First-principles data

1. wurtzite cadmium(II) sulfide (space group P6$_3$mc, no. 186), platinum interstitial: HSE06 (remark: a lower state may be missing; spin-orbit coupling matters here, and is left out; less sure for a partly filled d or f shell; a charge may not be stable; this method missed its lab check) transition level ε(2+/1+) measured from the VBM 0.65 eV, transition level ε(2+/1+) measured down from the CBM 1.58 eV, transition level ε(1+/0) measured from the VBM 0.85 eV, donor ionization energy (1+/0) 1.38 eV
2. β-Si3N4 (space group P63/m), C on Si's site next to Ge on Si's site, net spin 1 μB at charge +1 and 0 μB at charge 0, in a metastable form at charge 0: HISS (remark: this method missed its lab check) transition level ε(1+/0) measured from the VBM 1.17 eV, donor ionization energy (1+/0) 5.46 eV
3. hafnium zirconate (HfZrO$_4$) (space group Pc, no. 7), tantalum-for-hafnium substitution complexed with an yttrium-for-hafnium substitution, an ordered alloy, in its lowest form at each charge: HSE06 (remark: its two charges lie on unlike sites or axes; not checked against measurements) acceptor ionization energy (0/1−) 4.86 eV, ∂(ε(0/-1) − E$_{VBM}$)/∂P 11 meV/GPa, d(E$_C$ − E$_T$)/dp, 0/-1 level 0 meV/GPa
4. cubic Ga$_3$AlP$_4$ (space group P$\bar{4}$3m, no. 215), iodine-for-phosphorus substitution, an ordered alloy: HSE06 (remark: may be too deep; a charge may not be stable; a less sure level) transition level ε(2+/1+) measured from the VBM 1.75 eV, transition level ε(2+/1+) measured down from the CBM 0.54 eV, transition level ε(1+/0) measured from the VBM 1.83 eV, donor ionization energy (1+/0) 0.46 eV
5. cubic indium sesquioxide, hydrogen interstitial complexed with interstitial oxygen, net spin 1 μB at charge 0 and 0 μB at charge -1: DD-r²SCAN (remark: one charge is never the lowest (negative U)) acceptor ionization energy (0/1−) 2.15 eV, transition level ε(0/1−) measured down from the CBM 1.37 eV
6. monoclinic HfO2 (space group P21/c), N on O's site next to Y on Hf's site, in its lowest form at each charge: DD-r²SCAN (remark: not checked against measurements) transition level ε(4+/3+) measured from the VBM 0.89 eV, ∂(ε(+4/+3) − E$_{VBM}$)/∂P -18 meV/GPa, d(E$_C$ − E$_T$)/dp, +4/+3 level 26 meV/GPa
7. 4H-carborundum (space group P6$_3$mc, no. 186), carbon-on-silicon antisite defect complexed with a chlorine-for-carbon substitution, on the hexagonal site of C and the quasi-cubic site of Si, net spin 0 μB at charge +3 and 1 μB at charge +2, in a metastable form at charge +2: DD-r²SCAN transition level ε(3+/2+) measured from the VBM 1.00 eV, transition level ε(3+/2+) measured down from the CBM 2.50 eV
8. A-type lanthanum(III) oxide, zirconium-for-lanthanum substitution complexed with a lanthanum vacancy, in its lowest form at each charge: HSE06 (remark: not checked against measurements) transition level ε(2−/3−) measured from the VBM 5.08 eV